DFT results

compound  space group  system  method  remark  result
Pt2Fe  I4/mmm  using the FeNi2 cell parameters  PBE  -  N(E) within ~0.2 eV of E_F 1.002 states/eV per atom; mean Fermi speed 4.565 10⁵ m/s; spin polarization near the Fermi level 25.84 %; largest on-site spin moment 1.861 μ_B
RhIr  Pmmm  -0.5% uniaxial deformation along [001]  LAK  -  N(E) within ~0.2 eV of E_F 1.068 states/eV per atom
InAgLi2  F-43m  -  WC  -  N(E) within ~0.2 eV of E_F 0.319 states/eV per atom; mean Fermi speed 10.38 10⁵ m/s
W2MoSi6  C2/m  -  LDA  doubtful: the average over energy may be far from the value at the Fermi level itself, and can even change the other way  N(E) within ~0.2 eV of E_F 0.087 states/eV per atom